| Formula | Space group | System | Method | CO adsorption energy from a machine learning potential (structure relaxed with that potential, not DFT) [eV] |
|---|---|---|---|---|
| Ru₃Be | R3̄m, no. 166 | (0001) surface | learned potential, on a structure that it relaxed and DFT didn't | -1.68 |
| CuNiVO₄ | Imma, no. 74 | (001) surface, slab: large | learned potential, on a structure that it relaxed and DFT didn't | -1.08 |
| MgIrAl₂ | Fm3̄m, no. 225 | (111) surface | learned potential, on a structure that it relaxed and DFT didn't | -0.53 |
| Ti₂TaOs₂Ag₂ | I4/mmm, no. 139 | (001) surface | learned potential, on a structure that it relaxed and DFT didn't | -0.13 |
| Nb₂RuPt | P4/mmm, no. 123 | (111) surface | learned potential, on a structure that it relaxed and DFT didn't | -1.82 |
| Ti₂Co₃Ga | P3̄m1, no. 164 | (112̄0) surface | learned potential, on a structure that it relaxed and DFT didn't | -1.77 |
| IrAuSn₂ | P3̄m1, no. 164 | (101̄0) surface | learned potential, on a structure that it relaxed and DFT didn't | -1.14 |